compound  space group  case  theory  computed band gap [eV]
rhombohedral Y5N(11-20) surface  R-3m  t_film = 6.9 Å  HSE06  0.00
orthorhombic Co3Al2B2(100) surface  Cmmm  t_film = 5.8 Å  vdW-DF-C09  0.00
tetragonal ZrNi5Al4(110) surface  P4/mmm  t_film = 4.1 Å  HSE06  0.00
monoclinic Pd5Se(100) surface  C2/m  t_film = 3.8 Å  HSE06  0.00